DFT results

Zr5Te4 in I4/m; r2SCAN+rVV10, from the Fermi surface; mean plasma energy ħω_p 2.50 eV
YRh3Si2 (yttrium rhodium silicide) in P6/mmm, hexagonal; r2SCAN+rVV10, from the Fermi surface; mean plasma energy ħω_p 4.87 eV
Zr4P3Te2 in P-3m1; r2SCAN+rVV10, from the Fermi surface; mean plasma energy ħω_p 3.60 eV
La-Ru compound La4Ru3 in I-43d, cubic; r2SCAN, from the Fermi surface; mean plasma energy ħω_p 0.87 eV